DFT results

Ru(0001), with a full layer of H in fcc hollows, O atom (in HO2; bonded to O, and to 2 Ru of the surface) of reacted O2 (turned into HO2 (with H from the slab, on Ru)), coverage 0.99 per nm²; r2SCAN+rVV10 (remark: other products may be lower); O–O bond length 1.49 Å; shortest adsorbate–surface O–Ru distance 2.13 Å; length of the longest bond from oxygen to surface ruthenium 2.14 Å; height along the surface normal, measured from the adsorbate-free slab's topmost heavy atom 1.7 Å
diamond-cubic germanium (Fd3̄m, #227), hydrogen in an interstitial position (Hᵢ), in the q = +1 charge state; hybrid DFT (HSE06); separation between the hydrogen atom and each of its 2 nearest germanium atoms 1.66 Å; d(H–Ge) for the 3rd–8th nearest Ge atoms 3.19 Å
one added water molecule (whole or as two hydroxyls) in amorphous In-Zn oxide (In:Zn = 1:1); DFT (r2SCAN) (remark: a learned potential made the glass; not checked against measurements, and a related check on crystals missed); standard deviation over sites beside voids of the energy as two hydroxyls less that as the whole molecule 0.43 eV
single S-for-Ta substitution 0.8 Å under the terminating Si plane of TaSi₂(101̄2), structural relaxation displaces sulfur from the site; rev-vdW-DF2 (remark: this method missed its lab check on pure metals; metastable, as the impurity lies lower away from the site); formation energy of substitutional S on the Ta site relative to H₂S(g) − H₂(g) and Ta(s) 1.11 eV; impurity segregation energy, E(this site) − E(same site type 4.2 Å deep) -2.66 eV